thermal ALD of rhodium on Rh(100) with [RhCl(CO)₂]2 as the precursor and SiH₄ as the co-reactant, doses: 10 Pa for 2 s then 100 Pa for 10 s, with 5 s purges by a mean-field microkinetic model on optB88-vdW//rev-vdW-DF2 (worse than guessing on published processes) (remark: this model missed its lab check; the model has no sink for the precursor's carbon, so any that stays limits growth; some by-products' volatility is assumed; unlimited, CVD-like growth from an endless supply of gas, with solid Rh2Si favoured; growth counts as unlimited only by its amount, and may be saturated) -> net per-cycle Rh growth at 200 °C 36 atoms/nm²